* KLiRhF6 (space group P312), (11-20) surface, 7.8 Å film: HISS calculated energy band gap 1.7 eV
* Al11Cu5 (space group P4mm, no. 99), Cd substituting for Al (site 7 of 7), 4.55% Cd-doped: r²SCAN+rVV10 mean density of states in a window of roughly ±0.4 eV centred on E_F 0.327 states/eV per atom